First-principles data

With PET-OMat-S (machine-learned potential), we obtain for As1 Cd1 Cl1 Mg1 (P3m1) a formation energy per atom of -0.66 eV/atom.